When an O atom (bonded to 3 In; 3.61 Å from the defect) at interstitial H (charge -1; as a hydroxyl; nearest metals Ga at 2.4 Å, In at 2.6 Å, In at 2.8 Å, Ga at 2.8 Å and In at 2.8 Å) in InGaZnO₄ (amorphous, low density, 5.53 g/cm³) is calculated with DFT-r2SCAN (remark: such values missed their lab check; a learned potential made the glass; the structure isn't a minimum in HSE06; metals trap two of the electrons, and in HSE06 such forms are almost never as stable as charge +1; includes a lasting rearrangement of the glass), the ¹⁷O quadrupole coupling constant (C_Q) is 3.55 MHz and the electric-field-gradient (EFG) asymmetry η is 0.60.